Calculated properties

When the sulfur–vacancy pair in diamond cubic Si (charge -1, spin 1/2, about Cs symmetry, nucleus: Si with 4 Si at 2.36 to 2.37 Å, 4.06 Å from the atom with the most spin, mean of 2 alike) is calculated with DD-PBE0 on HSE06 geometries (remark: sensitive to the k-mesh; rough, as it's sensitive to the k-mesh; the isotropic part lacks core polarization), the ²⁹Si Fermi contact term is -15.6 MHz and the ²⁹Si anisotropic hyperfine parameter b (with A∥ = a + 2b) is -2.19 MHz.

When P on Si's site next to P on Si's site in beta-Si3N4 in P63/m (charge +1, spin 1/2, about C1 symmetry, nucleus: Si with 4 N at 1.73 to 1.76 Å, 2.94 Å from the atom with the most spin) is calculated with DD-PBE0 on HSE06 geometries (remark: this charge is never the stable one; the isotropic part lacks core polarization), the ²⁹Si Fermi contact term is -21.2 MHz and the ²⁹Si anisotropic hyperfine parameter b (with A∥ = a + 2b) is -0.87 MHz.

We ran DFT-HSE06 on a silicon antisite on the carbon site next to the hydrogen interstitial in 4H-SiC (4H polytype, charge 0, spin 1/2, on the hexagonal site of C, about Cs symmetry, nucleus: Si with 3 C at 1.85 to 1.88 Å and 1 Si at 2.19 Å, 3.81 Å from the atom with the most spin) (remark: this charge is never the stable one; the isotropic part lacks core polarization) and found that its ²⁹Si Fermi contact term is -139 MHz and its ²⁹Si anisotropic hyperfine parameter b (with A∥ = a + 2b) is -23.1 MHz.